crystal, symmetry, system, functional, remark, result
"regular Si–O bond, near-interface, SiO2 on Si0.75Ge0.25(001), strained to Si", -, "0.6 Å into the Si0.75Ge0.25 from interface 1, total charge 0, reaction: Si-O + HF → Si-F + H-O", r2SCAN+rVV10, one path at one site in one model; not checked against measurements, forward energy barrier 1.05 eV; barrier height for the reverse reaction 0.36 eV; ΔE = E_final − E_initial 0.69 eV
reaction Ti(N(CH3)2)2(NH2)Cl* + H* → Ti(N(CH3)2)2(NH2)* + HCl* on N/Ti-terminated TiN(100), -, -, harmonic transition-state theory on optB88-vdW//rev-vdW-DF2, "the same calculation in rev-vdW-DF2 missed its lab check on barriers; the saddle is only one stage's, and another may be higher; freeing the products takes more than this barrier; DFT didn't follow the whole path; a reactant or product has no intact minimum", "log10(k_f/s⁻¹) at 200 °C, per site at unit coverages -11.4; log10(k_f/s⁻¹) at 300 °C, per site at unit coverages -6.9; log10(k_f/s⁻¹) at 400 °C, per site at unit coverages -3.7"
In-substituted wurtzite ZnO (cation-site fraction 12.5%) with compensating cation vacancies (cation-site fraction 6.25%), -, "0 GPa, one Zn39In6O48 quasirandom supercell, lowest of the unconstrained ferroelectric switching paths found, 48 formula units", HSE06 on r2SCAN+rVV10 geometries, -, computed electronic band gap (at the transition state) 2.42 eV
zincblende gallium phosphide, F-43m, "Si dopant on a P site, charge 0, spin 1/2, about Cs symmetry, nucleus: P with 4 Ga at 2.34 to 2.37 Å, 3.91 Å from the atom with the most spin", HSE06 hybrid DFT, probably depends on the cell's size; sensitive to the k-mesh; the isotropic part lacks core polarization, isotropic ³¹P hyperfine coupling constant 5.52 MHz; ³¹P anisotropic hyperfine coupling constant b (A∥ = a + 2b) 12.4 MHz
"CoCp(CO)2 adsorbed on 4H-SiC(0001), with one H on each top Si atom", -, "intact molecule, surface coverage 1.02 nm^-2", HSE06-D3//r2SCAN+rVV10, not checked against measurements, E_ads (negative for stable adsorption) -0.52 eV
bimolecular gas-phase exchange WH2Cl3 + SiH4 → WH3Cl2 + SiH3Cl, -, -, PW6B95-D3(BJ)//ωB97X-D3(BJ), not checked against measurements; a structure keeps a stray imaginary mode; strong spin-orbit coupling is left out, enthalpy of the doublet transition state relative to the separated reactants at 298 K 46.9 kJ mol⁻¹
boron nitride, F-43m, "complex of a N-site vacancy and a Be dopant on a B site, charge -1, spin 1/2, about Cs symmetry, nucleus: N with 3 B at 1.52 to 1.53 Å and 1 Be at 1.70 Å, 4.06 Å from the atom with the most spin", PBEsol on HSE06 geometries, -, isotropic ¹⁴N hfcc 2.95 MHz; axial part b of the ¹⁴N hyperfine interaction (A∥ = a_iso + 2b) 0.77 MHz; e²Qq/h (¹⁴N) -1.74 MHz; local spin population from Voronoi analysis 0.012 electrons
"V_Al near the Al0.5Ga0.5N/GaN(0001) interface, with the Al0.5Ga0.5N pseudomorphic", -, "1.0 Å into the Al0.5Ga0.5N from interface 2, the N-face (000-1) of GaN against Al0.5Ga0.5N, site bonded to 4 N", HSE06 hybrid DFT, one site in one model; the defect moves or rebonds away from this site; this method missed its lab check, "Fermi-contact term A_iso for N-14, atom of highest spin density, q = +2 53.3 MHz"
H loss from SiH3N(CH3)2* to give SiH2N(CH3)2* and H* on the Si-terminated (111) facet of CoSi2 already carrying 5.4 Co adatoms per nm², -, slab area 1.12 × 10⁻¹⁴ cm² per cell, harmonic transition-state theory on RPBE//rev-vdW-DF2, "no saddle was found on the path; may be too fast, as any rise to the separated fragments isn't counted", log10 of the fraction of gas-phase collisions with the surface that lead to reaction at 300 °C 0.0
a-InGaZnO4 (cooling rate 270 K/ps), -, "O vacancy holding one H (charge 0; as H on metal; the missing O was bonded to 2 In and 2 Zn; nearest metals Zn at 1.7 Å, Zn at 1.8 Å, Ga at 2.7 Å, In at 2.7 Å and Ga at 3.3 Å)", HSE06 on r2SCAN geometries, not checked against measurements; a learned potential made the glass; it may ionize in a larger cell; this form is never the stable one in HSE06, "In, Ga and H hyperfine-induced ESR width (SD of the full spectrum about its centre) 758.6 mT; root-mean-square width of the entire electron spin resonance spectrum arising from indium, gallium and hydrogen hyperfine interactions (neglecting the nucleus that broadens it most) 13.0 mT; normalized participation ratio of the spin density (~170-atom cell) 0.025"
Zr-O bond-breaking reaction in aqueous etching of Zr silicate by the F⁻ ion (cluster model Zr(OH)3-OSi(OH)3), -, "explicit solvation by 3 further H2O, 1 mol dm⁻³ etchant, mechanism in which the metal first coordinates the new ligand", LC-ωPBE-D3(BJ)/SMD//B3LYP-D4, "this method missed its lab check; includes the metal's uptake of water; the metal may hold too few waters; forms with a further bridge, which can be much lower, were left out", Gibbs free energy of the product complex relative to the separated reactants at 25 °C -31.6 kJ mol⁻¹
GaP (space group F-43m) doped with Si to 1.5×10²¹ cm⁻³ (6.25% substitution of Ga), -, "neutral dopants in a periodic supercell, undoped r2SCAN lattice parameters, without SOC", HSE06 on r2SCAN geometries, this method missed its lab check, "computed host band gap change from the same number of free electrons alone (jellium countercharge, no dopant atoms) -0.061 eV"